Calculated properties

Crystal; Symmetry; System; Method; Remark; Result
monoclinic HfO₂; P2₁/c; bromine dopant on an oxygen site, charge 0, spin 1/2, on the O site with 3 Hf at a mean 2.08 Å, about C1 symmetry; HSE06; -; "net spin on all the Br atoms 0.01 electrons; net spin on all the Hf atoms 0.67 electrons; net spin on all the O atoms 0.32 electrons"
oxygen interstitial defect in a-In-Ga-O, In/Ga = 2/1; -; at a site where it rests at charge 0 as a peroxide ion, with O bonded to Ga at 1.92 Å, In at 2.18 Å, and O bonded to In at 2.15 Å, In at 2.26 Å, Fermi level at the conduction band minimum, against ½O2; HSE06; "a learned potential made the glass; not checked against measurements, and a related check on crystals missed; one site in one model"; "formation energy (charge 0) 0.90 eV; formation energy (charge -2) -0.69 eV"
Ti–O bond cleavage in Ti(OH)₃-OTi(OH)₃ (a cluster model of TiO₂) by F⁻ in aqueous solution; -; no further explicit waters, etchant at 1 mol/L, a path on which the metal first binds the new group; PBE0-D3(BJ)/SMD//B3LYP-D4; "this method missed its lab check; includes the metal's uptake of water; the metal may hold too few waters; with so few waters the separated reactants lie too high, so the etchant seems too reactive; forms with a further bridge, which can be much lower, were left out"; "Gibbs energy of the reactant complex relative to the separated reactants (25 °C) -76.1 kJ/mol; Gibbs energy of the first transition state relative to the separated reactants (Ti-F forms, 25 °C) -54.0 kJ/mol; Gibbs energy of the intermediate relative to the separated reactants (with the bond whole and a new group other than water on the metal, 25 °C) -93.6 kJ/mol; Gibbs energy of the second transition state relative to the separated reactants (Ti-O breaks, 25 °C) -41.9 kJ/mol; Gibbs energy of the product complex relative to the separated reactants (25 °C) -65.7 kJ/mol"
m-ZrO₂; -; nitrogen–gallium complex (N_O–Ga_Zr), charge -1, spin 1/2, on the O site with 3 Zr at a mean 2.09 Å, about C1 symmetry, nucleus: Zr with 6 O at 2.05 to 2.30 Å and 1 N at 2.21 Å, 2.21 Å from the atom with the most spin; HSE06; "this charge is never the stable one; the isotropic part is numerically unsure by about 3 MHz; the isotropic part lacks core polarization"; isotropic ⁹¹Zr hyperfine coupling a 13.6 MHz